At the PBE+D3(BJ) level, neutral V_Se (site 2 of 3) in ordered W₀.₅Mo₀.₅S₀.₅Se₁.₅ (P3m1) (24-atom supercell, elemental reference states) shows an E_form of 3.0 eV.

According to MACE-MPA-0 (machine-learned potential), a neutral N vacancy (site 1 of 3) in Sc4InN5 (R-3m) (30-atom cell, from the pure elements) has an E_form of 3.6 eV.